Simulation summary

| Crystal | Case | Functional | Remark | Result |
|---|---|---|---|---|
| a parallel bilayer of GeI2 in AbC CaB stacking | sites lettered from the bottom, anions in capitals | HSE06-D3(BJ) on r²SCAN+rVV10 geometries | not checked against measurements; sensitive to the layer spacing, which this method didn't relax | stacking energy relative to AbC AbC 101.79 meV per unit cell |
| bilayer of PtSSe (Se-Pt-S from the bottom) on ZrS2 in AbC CaB stacking | registry given bottom first, anions in caps, strained to a shared lattice constant a | LDA | not checked against measurements | stacking energy relative to AbC AbC 93.74 meV per unit cell; interlayer distance between facing atomic planes 3.471 angstrom; electrostatic potential jump from the vacuum below to the vacuum above -435.3 mV |